We ran DFT-PBEsol on tetragonal In4PAs2Sb (P-4m2) and found that its lowest Γ-point phonon frequency excluding acoustic modes (imaginary reported as negative) is 36.51 cm-1.